Calculated properties

C₄H₈N₂O₄ in C2/m, at 6 GPa
functional: LDA
computed lowest direct bandgap: 2.848 eV